DFT results

DD-r2SCANH with spin-orbit coupling run on barium lanthanum gallium oxide BaLaGaO4 (space group P2_12_12_1, #19) finished: calculated band gap = 6.7 eV